Calculations on Sr$_{3}$CaS$_{4}$ (Cmmm, No. 65) with DFT (r2SCAN) yield a net magnetic moment of 0.00 μB per atom.
With PBEsol+DMFT at 600 K with a fixed double counting, paramagnetic, we obtain for Sr$_{2}$NiRh$_{2}$ (Cmce, No. 64) (double counting: fixed, bands: pbesol, kelvin: 600) a paramagnet's gap by DMFT of 0.0 eV, a mass enhancement by DMFT of 1.54, an electronic heat capacity coefficient γ by DMFT, per formula unit of 25.3 mJ/(mol K²), a paramagnet's largest lasting local moment along one axis by DMFT of 0.27 μB and a largest instantaneous local moment along one axis by DMFT of 1.08 μB.